Computed values

* ScIr on β-Ga2O3(001): r2SCAN energy per unit interface area -1.73 J m⁻²
* R-3m GeSb2Te4(0001) on P63mc CdSe(10-10): r2SCAN+rVV10 with HSE06 band edges valence band lineup (GeSb₂Te₄ measured from CdSe) 0.94 eV